DFT results

compound	system	method	remark	lowest segregation energy relative to the same kind of site in bulk NiAl (negative if bound) [eV]
sulfur replacing nickel at a Σ5 (310)[001] symmetrical tilt boundary in CsCl-structured NiAl	areal solute density 1.29 atoms/nm²	DFT (r2SCAN)	not checked against measurements	-1.99